Calculated properties

crystal & space group & case & theory & remark & result \\
\hline
HfZrO4 & Pc & N on O's site, on the O site with 2 Hf + 1 Zr neighbours at a mean 2.11 Å, net spin 0 μB at charge +1 and 1 μB at charge 0 & r²SCAN & a lower electronic state was found; one charge is never the lowest (negative U); one vibration describes it poorly; from an extrapolated curve; such barriers missed their lab check, and real ones can be far lower & height of the crossing point above the initial-state minimum in the configuration coordinate diagram, electron capture at q = +1 0.03 eV \\
monoclinic ZrO2 & P21/c & Mg on Zr's site next to Ti on Zr's site, charge 0, atom: Ti with 7 O at 1.81 to 2.47 Å, part of the defect & r2SCAN ΔSCF & such values missed their lab check, which had only other elements & ΔE$_B$(Ti 2p) relative to Ti_Zr (q = 0) -0.20 eV; initial-state Ti 2p binding-energy shift with respect to the Ti_Zr defect with charge 0 -0.35 eV; Ti 2p XPS shift due to final-state effects (referenced to titanium substituting for zirconium in the 0 charge state) 0.15 eV \\
InSb (F-43m) with C on 1.56% of the Sb sites (2.3×10²⁰ cm⁻³) & - & periodic array of neutral dopants, at the undoped r2SCAN+rVV10 lattice, no spin-orbit coupling & TASK on r2SCAN geometries & not checked against measurements & ΔE$_V$ on doping (host-core aligned) 0.005 eV; unfolded spectral weight of the valence band maximum 98 %; C contribution to the valence band maximum 0.6 %; ΔE$_C$ on doping (host-core aligned) -0.138 eV; Bloch character retained by the conduction band edge 88 %; atom-projected weight of C at the conduction band edge E$_C$ 2.3 % \\
vacant Ge site near the boundary between SiO$_2$ and a Ge(001) substrate & - & on the Ge side, 3.4 Å from interface 1, site with 4 Ge nearest neighbors, Fermi level at the Ge valence band maximum, Ge reservoir & HISS & one site in one model; not converged with the cell's size; not checked against measurements & formation energy for a defect charge of +1 4.05 eV; formation energy for a defect charge of -1 4.07 eV; formation energy for a defect charge of -2 4.46 eV; formation energy for a defect charge of -3 5.42 eV \\
In-Ga-O in the amorphous phase (In:Ga at. ratio 1:2) & - & O atom (bonded to 2 In and 1 Ga at 1.82 to 2.18 Å), pristine structure from quench run 8 & LAK on r2SCAN geometries & such values missed their lab check; a learned potential made the glass & ¹⁷O quadrupolar coupling constant C_Q 4.86 MHz \\
O_i near the interfaces of the HfO$_2$/SiO$_2$/Si(110) stack & - & 0.9 Å into the amorphous SiO2 from interface 3, the second interface of SiO2 with HfO2, bonded to 1 Hf + 1 O + 1 Si at charge 0, bonded to 1 Hf + 1 Si at charge -2 & TASK & one site in one model; shallow levels aren't counted; includes a wider rearrangement of the stack & charge state stable for all Fermi levels in the Si band gap -2 e \\
HfN & Fm-3m & free-standing 1.17 nm thick (111) film, 9 atomic layers, both faces Hf-terminated & RPBE on rescaled r2SCAN geometries & this method missed its lab check on elements' work functions & work function Φ 4.32 eV \\
In-Zn-O in the amorphous phase (In:Zn at. ratio 5:1) & - & In atom (with a share of the trapped electrons; neighbours O at 2.10, 2.13 and 2.21 Å; nearest metal Zn at 3.01 Å; 2.43 Å from the defect) at interstitial H (charge -1; as a hydroxyl; nearest metals In at 2.4 Å, In at 2.7 Å, In at 2.8 Å, In at 2.8 Å and Zn at 3.2 Å) & LAK on r2SCAN geometries & such values missed their lab check, which had only other elements; a learned potential made the glass; it may ionize in a larger cell; metals trap two of the electrons, and in HSE06 such forms are almost never as stable as charge +1; includes a lasting rearrangement of the glass & QCC C_Q for In-115 -318 MHz; asymmetry parameter η of the electric field gradient tensor 0.73 \\
the reaction SiHI3* → SiI3* + H* on Ni/Si-terminated NiSi(010) (axes b < a < c) & - & - & RPBE//rev-vdW-DF2 & no saddle was found on the path; a reactant or product has no intact minimum & highest energy on the proposed pathway, relative to the vapour-phase reactant -0.60 eV \\
4H-silicon carbide & P6$_3$mc & Rh at an interstitial site (Rh$_{i}$), 4H polytype, charge +2, spin 1/2, about Cs symmetry, nucleus: Si with 4 C at 1.87 to 1.90 Å, 4.02 Å from the atom with the most spin, mean of 2 alike & DD-PBE0 on HSE06 geometries & the isotropic part lacks core polarization & ²⁹Si isotropic hyperfine coupling constant -11.4 MHz; silicon-29 dipolar hyperfine coupling constant (A∥ − A$_{iso}$)/2 -1.52 MHz \\
single Re atom on freestanding 1T-HfS$_2$ monolayer with one S vacancy in the top S layer & - & adatom arriving from the upper side, at its relaxed position & r2SCAN+rVV10 & this method missed its lab check & z (mid-plane of the sheet = 0) 1.65 Å \\
In-Ga-O in the amorphous phase (In:Ga at. ratio 2:1) & - & O atom (of a hydroxyl; neighbours In at 2.24 Å (which has 5 O), In at 2.29 Å (6 O), In at 2.37 Å (6 O); H at 0.982 Å; 0.98 Å from the defect) at interstitial H (charge -1; as a hydroxyl; nearest metals In at 2.4 Å, In at 2.5 Å, In at 2.5 Å, In at 2.9 Å and Ga at 3.2 Å) & HSE06 ΔSCF on r2SCAN geometries & a learned potential made the glass; it may ionize in a larger cell; metals trap two of the electrons, and in HSE06 such forms are almost never as stable as charge +1; includes a lasting rearrangement of the glass; without the cell's charged background, about 0.2 eV higher per unit of positive charge & E$_B$(O 1s) − ⟨E$_B$(O 1s, defect-free film)⟩ 0.55 eV \\
gas-phase insertion pathway from Nb(CH$_3$)$_3$Cl$_2$ + SiF$_2$ to Nb(SiF$_2$CH$_3$)(CH$_3$)$_2$Cl$_2$ & - & - & PBE0-D3(BJ)//ωB97X-D3(BJ) & the same calculation in ωB97M-V missed its lab check on transition metals' reaction enthalpies & heat of reaction ΔH at 298 K -174.9 kJ/mol \\
Na interstitial near the amorphous Al$_2$O$_3$/amorphous InGa$_3$Zn$_2$O$_8$ interface & - & 1.5 Å into the amorphous InGa3Zn2O8 from interface 2, bonded to 5 O + 1 Zn at charge +1 & HISS & one site in one model; shallow levels aren't counted; includes a wider rearrangement of the stack; the defect moves or rebonds away from this site & stable charge state q for any E$_F$ in the a-InGa$_3$Zn$_2$O$_8$ gap 1 e \\
clean InP(110) slab & - & Cl atom (bonded to In of the surface) of reacted Si2Cl6 (split into Cl5Si2 (on P) and Cl (on In)), 0.68 nm⁻² coverage & PBEsol ΔSCF on r2SCAN+rVV10 geometries & its lab check passed, but had no case like this; other products may be lower & Cl 2p3/2 binding energy (referenced to the vacuum level of the adsorbate-free surface, calibrated to one measured line) 202.64 eV \\
amorphous InGaZnO_x (In/Ga/Zn molar ratio 1/3/2) & - & O atom (bonded to 1 In, 2 Ga and 1 Zn; 2.70 Å from the defect) at an O vacancy holding two H (charge 0; as two H on metals; the missing O was bonded to 1 Ga and 3 Zn; nearest metals Zn at 1.7 Å, Zn at 2.0 Å, Ga at 2.3 Å, Zn at 2.9 Å and Ga at 3.2 Å) & HSE06 on r2SCAN geometries & such values missed their lab check; a learned potential made the glass & ¹⁷O quadrupolar coupling constant C_Q 2.76 MHz \\